| compound | symmetry | system | theory | remark | result |
|---|---|---|---|---|---|
| titanium chromium sulfide (Ti₃Cr₃S) | Cm | (010)-oriented surface, thickness t = 11.4 Å | GGA-PBE | doubtful | N(E) within ~0.2 eV of EF 0.971 states/eV per atom |
| Ta₂CS | - | (112̄0) slab, film thickness ~8 Å, plane indexed on the ordered lattice | GGA-PBEsol | - | N(E) within ~0.2 eV of EF 0.486 states/eV per atom |
| AlSb (aluminium antimonide) | Cmcm | - | GGA-PBEsol | - | N(E) within ~0.2 eV of EF 0.339 states/eV per atom; ⟨vF⟩ 8.403 10⁵ m/s |
| InTe | Fm-3m | - | GGA-PBEsol | - | N(E) within ~0.2 eV of EF 0.450 states/eV per atom |
| double hexagonal close-packed lanthanum metal | - | - | GGA-PBE | - | N(E) within ~0.2 eV of EF 1.625 states/eV per atom |
| Ag (metallic silver) | - | (111) slab, ~10 Å thick, outermost Ag replaced by Al | r²SCAN | - | N(E) within ~0.2 eV of EF 0.356 states/eV per atom |
| TiTaCAl | R3m | (112̄0)-oriented surface, thickness t = 6.1 Å | optB88-vdW | - | N(E) within ~0.2 eV of EF 0.709 states/eV per atom |
| Nb-W compound Nb₂W₅ | C2/m | (001)-oriented surface, thickness t = 5.2 Å | GGA-PBE | - | N(E) within ~0.2 eV of EF 1.067 states/eV per atom |